Calculated properties

## thermal ALD of CuAl2 on Al/Cu-terminated θ-CuAl2(101) from Cu(hfac)2, then Al(CH3CH(CH2)CH3)3, doses: 10 Pa for 2 s then 100 Pa for 10 s, with 5 s purges, hfac: hexafluoroacetylacetonate
a mean-field microkinetic model on optB88-vdW//rev-vdW-DF2 (worse than guessing on published processes) results
remark: this model missed its lab check; the precursor already loosens a ligand as it lands; the model has no sink for the precursor's carbon, so any that stays limits growth; saturation is unsure, as dense layers rebuild the surface; no growth of CuAl2, with solid AlF3 favoured; that may be false, as this functional puts deposition too far uphill; the co-reactant alone keeps depositing its own metal
net growth per cycle of aluminum at a deposition temperature of 100 °C: 0.00 atoms/nm²
net growth per cycle of copper at a deposition temperature of 100 °C: 0.00 atoms/nm²

## amorphous indium gallium zinc oxide with an atomic ratio of In:Ga:Zn = 2:1:3, O atom (bonded to 1 In, 1 Ga and 2 Zn; 2.88 Å from the defect) at interstitial H (charge -1; as a hydroxyl; nearest metals Zn at 2.3 Å, Zn at 2.4 Å, Zn at 2.5 Å, Zn at 2.6 Å and In at 2.8 Å)
LAK on r²SCAN geometries results
remark: such values missed their lab check; a learned potential made the glass; metals trap two of the electrons, and in HSE06 such forms are almost never as stable as charge +1; includes a lasting rearrangement of the glass
¹⁷O C_Q: 3.05 MHz

## the aqueous cleavage of the Si-O bond of Si(GeH3)3-OH (a cluster model of SiGe) by F⁻, 3 further explicit waters, etchant at 1 mol/L, associative path
ωB97M-V/SMD//B3LYP-D4 results
remark: this method missed its lab check
gas-phase electronic contribution to ΔG‡ at 25 °C: -55.5 kJ mol⁻¹
solvation contribution to the Gibbs free energy of activation (implicit solvent, 25 °C): 79.1 kJ mol⁻¹
ΔZPVE term in ΔG‡ (25 °C): 0.0 kJ mol⁻¹
thermal enthalpy contribution to ΔG‡ at 25 °C: -4.2 kJ mol⁻¹
−TΔ‡S (25 °C): 66.3 kJ mol⁻¹

## α-cristobalite SiO₂(101) surface with 4.9 single silanol groups per nm², band of the antisymmetric N-C stretch of CH3 bonded to N (mixed with the rock of CH3 bonded to N; the lower in wavenumber of 2 such; one mode per cell) at the reacting site after the step O-H* + SiMe2(NMe2)2 → O-SiMe(NMe2)2* + CH4, slab model with a cell area of 1.6 nm²
r²SCAN+rVV10 results
remark: such values missed their lab check in r2SCAN+rVV10; the product may have lower forms
harmonic vibrational wavenumber ν̃: 1158 cm⁻¹

## the first intermediate in the aqueous cleavage of the Si-Si bond of SiF3-SiH(SiH3)2 (a cluster model of silicon) by OH⁻, 3 further explicit waters, etchant at 1 mol/L, associative path; at this point: adduct
B3LYP-D4/C-PCM results
Si–Si distance to the leaving group: 2.349 Å
interatomic distance between Si and O in the new bond: 1.673 Å
angle θ between the newly formed bond and the bond to the leaving group (LG): 122 °

## amorphous Ga-Zn-O with Ga:Zn = 1:2, O atom (bonded to 1 Ga and 2 Zn; 3.83 Å from the defect) at an O vacancy with one H 3.8 Å away (charge -1; as H on metal; the missing O was bonded to 2 Ga and 1 Zn; the metals nearest to the vacant site are Zn at 1.7 Å, Ga at 1.8 Å, Zn at 2.1 Å, Zn at 2.4 Å and Zn at 2.8 Å)
r2SCAN results
remark: not checked against measurements; a learned potential made the glass; metals trap two of the electrons, and in HSE06 such forms are almost never as stable as charge +1; without the cell's charged background, about 0.2 eV higher per unit of positive charge; with the core hole its sign may differ
O 1s XPS binding energy shift (initial-state approximation) referenced to the mean of all O sites in the defect-free film: -0.28 eV
initial-state O 1s core-level binding energy shift relative to the same atom in the defect-free structure: 0.01 eV

## tungstenite (WS₂) (#194), H interstitial adjacent to a W-site vacancy, 2H polytype, at the measured lattice, charge -2, Cs symmetry, local vibrational mode: the 3rd highest of 3, a bend or wag of H across its bond to S
r2SCAN results
harmonic frequency shift on replacing the defect's hydrogen with deuterium: -188.5 cm⁻¹
harmonic H/D frequency ratio with the defect's H replaced by D: 1.376
vibrational isotope shift Δν in the harmonic approximation with one S lying 1.35 Å from the defect's H changed from ³²S to ³⁴S: -0.7 cm⁻¹

## substitutional Sb on the Ru site in amorphous Ru₇₂B₂₈, site average
PBEsol on r²SCAN geometries results
remark: not checked against measurements; a learned potential made the glass; some hops differ from the host atom's; sites were chosen for an easy hop of the host's atom
solute–vacancy binding energy for an adjacent Ru vacancy (positive = attraction): 0.55 eV